First-principles data

Calculations on BaCo₃Ru₄O₁₂ (Im-3) with PBE+U yield a net magnetic moment of 0.05 μB/atom.